First-principles data

transition-state theory on r2SCAN+rVV10 gives the reaction Ru(EtCp)2 → C14H17Ru* + H* (by C-H scission, on the surface's metal atoms; Ru(EtCp)2 = bis(ethylcyclopentadienyl)ruthenium) at a full inhibitor layer of bis(dimethylamino)dimethylsilane (bound by SiMe2(NMe2)2 → SiC4H12N* + C2H6N*; 1.1 per nm²), less one molecule per cell, on bare TiN(100) (1.78 nm² cell, gas at 10 Pa) (remark: not checked against measurements; from a constrained structure, not a true saddle; with estimated vibrations) an activation energy for reaction out of the adsorbed state from the Arrhenius equation at 250 °C of 1.15 eV, a log10(A / s⁻¹) for the reaction from the adsorbed state at 250 °C of 13.5, a log10 of the forward rate constant from the adsorbed state (s⁻¹) at 250 °C of 2.5, a log10(k<sub>rev</sub>/s⁻¹) at 250 °C of -1.8 and a log10 of the reaction probability at 250 °C of -6.0.

transition-state theory on r2SCAN+rVV10 predicts that the reaction Mo(cht)(CO)2* + H2 → Mo(cht)(CO)2(H2) (which leaves the surface) on amorphous Al2O3 with 7.2 OH per nm², carrying the product of Mo(cht)(CO)3 → Mo(cht)(CO)2* + CO (1.11 nm² cell, gas at 10 Pa) (remark: not checked against measurements; one patch of a glass that a learned potential made; the slab has a lower form) has an activation energy for reaction out of the adsorbed state from the Arrhenius equation at 250 °C of 0.83 eV, a log10(A / s⁻¹) for the reaction from the adsorbed state at 250 °C of 11.9, a log10 of the forward rate constant from the adsorbed state (s⁻¹) at 250 °C of 3.9, a log10(k<sub>rev</sub>/s⁻¹) at 250 °C of 10.1, an E<sub>a</sub> for desorption of the gaseous product (Arrhenius, 250 °C) of 0.98 eV and a log10 of the prefactor of desorption of the gaseous product in s⁻¹ at 250 °C of 18.6.

transition-state theory on HSE06-D3(BJ)//r2SCAN+rVV10 gives the reaction N-H* + Hf(NMe2)4 → N-Hf(NMe2)3* + HNMe2 (Hf(NMe2)4 = tetrakis(dimethylamido)hafnium) on amorphous Si3N4 with 4.3 NH2 and 4.3 NH per nm² (1.16 nm² cell, gas at 10 Pa) (remark: r2SCAN+rVV10 missed its lab check on sticking probabilities; crowded by its periodic images; its edge-sharing tetrahedra may be unusually reactive; one patch of a glass that a learned potential made; the adsorbed molecule has a nearly broken bond; the slab has a lower form) an activation energy for reaction out of the adsorbed state from the Arrhenius equation at 250 °C of 0.31 eV and a log10 of the forward rate constant from the adsorbed state (s⁻¹) at 250 °C of 10.1.

transition-state theory on r2SCAN+rVV10 gives the reaction N-H* + MoO2(acac)2 → N-MoO2(acac)* + Hacac (MoO2(acac)2 = bis(acetylacetonato)dioxomolybdenum) on AlN(0001) with every outermost Al atom capped, 75% by NH<sub>2</sub> and 25% by NH<sub>3</sub> (1.00 nm² surface unit cell, gas-phase pressure of 10 Pa) (remark: this method missed its lab check on sticking probabilities; a higher saddle may lie on the way; an unconfirmed saddle; an upper limit; crowded by its periodic images; from a constrained structure, not a true saddle; the polar slab has an unscreened field) an activation energy for reaction out of the adsorbed state from the Arrhenius equation at 250 °C of 1.83 eV, a log10(A / s⁻¹) for the reaction from the adsorbed state at 250 °C of 11.7 and a log10 of the forward rate constant from the adsorbed state (s⁻¹) at 250 °C of -5.9.

transition-state theory on rev-vdW-DF2//r2SCAN+rVV10 predicts that the reaction Mo(CO)6 → Mo(CO)5* + CO* at a full inhibitor layer of 1-hexyne (bound by BuCCH → C6H9* + ½ H2; 5.4 per nm²) on clean tungsten (110) surface (1.48 nm² surface unit cell, gas-phase pressure of 10 Pa) (remark: not checked against measurements; from a constrained structure, not a true saddle; with estimated vibrations) has an activation energy for reaction out of the adsorbed state from the Arrhenius equation at 250 °C of 4.72 eV, a log10 of the forward rate constant from the adsorbed state (s⁻¹) at 250 °C of -35.5 and a log10 of the reaction probability at 250 °C of -49.8.

transition-state theory on rev-vdW-DF2//r2SCAN+rVV10 predicts that the reaction O-H* + MoCl5 → O-MoCl4* + HCl at a full inhibitor layer of dichlorodimethylsilane (bound by SiMe2Cl2 + H* → SiC2H6Cl* + HCl; 2.8 per nm²) on amorphous SiO<sub>2</sub> with 4.1 OH/nm² (1.45 nm² surface unit cell, gas-phase pressure of 10 Pa) (remark: not checked against measurements; one patch of a glass that a learned potential made; the slab has a lower form; with estimated vibrations) has an activation energy for reaction out of the adsorbed state from the Arrhenius equation at 400 °C of 1.25 eV, a log10 of the forward rate constant from the adsorbed state (s⁻¹) at 400 °C of 1.4, a log10(k<sub>rev</sub>/s⁻¹) at 400 °C of 7.1 and a log10 of the reaction probability at 400 °C of -12.8.

transition-state theory on r2SCAN+rVV10 predicts that the reaction [C4H9O3P]H* + RuO4 → [C4H9O3P]RuO3(OH)* at a full inhibitor layer of butylphosphonic acid (bound by BuPO3H2 → PC4H10O3* + ½ H2; 5.4 per nm²), less one molecule per cell, on clean copper (111) surface (1.48 nm² surface unit cell, gas-phase pressure of 10 Pa) (remark: not checked against measurements; from a constrained structure, not a true saddle; its electronic state is in doubt; the adsorbed precursor is ionized, so this holds only at about one per cell; the rate leaves out the wait in a deeper state, so may be far too fast; the reference layer relaxed to a lower form; the top may be a constrained point on the way into the layer; with estimated vibrations) has an activation energy for reaction out of the adsorbed state from the Arrhenius equation at 250 °C of 0.53 eV, a log10(A / s⁻¹) for the reaction from the adsorbed state at 250 °C of 12.1 and a log10 of the forward rate constant from the adsorbed state (s⁻¹) at 250 °C of 7.0.

transition-state theory on rev-vdW-DF2//r2SCAN+rVV10 gives the reaction Mo(NtBu)2(NMe2)2 → Mo(NtBu)2(NMe2)* + NMe2* (Mo(NtBu)2(NMe2)2 = bis(tert-butylimido)bis(dimethylamido)molybdenum) at a full inhibitor layer of butylphosphonic acid (bound by BuPO3H2 → PC4H10O3* + ½ H2; 5.9 per nm²) on bare Mo(110) (1.54 nm² cell, gas at 10 Pa) (remark: not checked against measurements; a structure isn't fully relaxed; a surface atom is drawn up, over an unknown barrier; an inhibitor lifts off the surface, over an unknown barrier; from a constrained structure, not a true saddle; includes a rearrangement of the surface; its electronic state is in doubt; the inhibitors move aside, over an unknown barrier; with estimated vibrations) an activation energy for reaction out of the adsorbed state from the Arrhenius equation at 250 °C of 4.49 eV, a log10 of the forward rate constant from the adsorbed state (s⁻¹) at 250 °C of -34.8 and a log10 of the reaction probability at 250 °C of -50.6.

transition-state theory on r2SCAN+rVV10 predicts that the reaction O-H* + HfCp2Cl2 → O-Hf(C5H5)2Cl* + HCl (HfCp2Cl2 = dichlorobis(cyclopentadienyl)hafnium) at a full inhibitor layer of (dimethylamino)trimethylsilane (bound by SiMe3(NMe2) + H* → SiC3H9* + C2H7N; 2.5 per nm²) on amorphous HfO2 with 6.7 OH per nm² (1.19 nm² cell, gas at 10 Pa) (remark: not checked against measurements; one patch of a glass that a learned potential made; with estimated vibrations) has an activation energy for reaction out of the adsorbed state from the Arrhenius equation at 250 °C of 1.89 eV, a log10(A / s⁻¹) for the reaction from the adsorbed state at 250 °C of 13.4, a log10 of the forward rate constant from the adsorbed state (s⁻¹) at 250 °C of -4.8 and a log10 of the reaction probability at 250 °C of -19.9.

transition-state theory on HSE06-D3(BJ)//r2SCAN+rVV10 predicts that the reaction Ru(tmm)(CO)3 → Ru(tmm)(CO)2* + CO (Ru(tmm)(CO)3 = tricarbonyl(trimethylenemethane)ruthenium) on Cu2O(100) with 5.6 bridging OH per nm² (a model of copper's native oxide) (1.43 nm² cell, gas at 10 Pa) (remark: r2SCAN+rVV10 missed its lab check on sticking probabilities; the saddle may be that of another motion) has an activation energy for reaction out of the adsorbed state from the Arrhenius equation at 250 °C of 1.81 eV, a log10 of the forward rate constant from the adsorbed state (s⁻¹) at 250 °C of -5.7, a log10(k<sub>rev</sub>/s⁻¹) at 250 °C of 5.3 and a log10 of the reaction probability at 250 °C of -15.9.

transition-state theory on rev-vdW-DF2//r2SCAN+rVV10 gives the reaction HfCp(NMe2)3 → C11H22HfN3* + H* (by C-H scission; HfCp(NMe2)3 = (cyclopentadienyl)tris(dimethylamido)hafnium) at a full inhibitor layer of CF3COOH (bound by CF3COOH → C2O2F3* + ½ H2; 6.3 per nm²) on bare Ru(0001) (1.57 nm² cell, gas at 10 Pa) (remark: not checked against measurements; from a constrained structure, not a true saddle; the adsorbed precursor is ionized, so this holds only at about one per cell; the inhibitors move aside, over an unknown barrier; with estimated vibrations) an activation energy for reaction out of the adsorbed state from the Arrhenius equation at 250 °C of 5.43 eV and a log10 of the forward rate constant from the adsorbed state (s⁻¹) at 250 °C of -44.0.

transition-state theory on ωB97M-V//r2SCAN+rVV10 predicts that the reaction C4H10O3P* + H2 → BuPO3H2 + H* at a full inhibitor layer of butylphosphonic acid (bound by BuPO3H2 + OH* → PC4H10O3* + H2O; 4.5 per nm²) on hydroxylated ZrO<sub>2</sub>(-111) in the monoclinic phase, with 4.5 bridging OH/nm² (1.33 nm² surface unit cell, gas-phase pressure of 10 Pa) (remark: r2SCAN+rVV10 missed its lab check on layers' densities and losses; an unconfirmed saddle; the reference surface relaxed to a lower form; the saddle may be that of another motion; with estimated vibrations) has an activation energy for reaction out of the adsorbed state from the Arrhenius equation at 250 °C of 3.00 eV, a log10 of the forward rate constant from the adsorbed state (s⁻¹) at 250 °C of -18.3 and a log10 of the reaction probability at 250 °C of -31.5.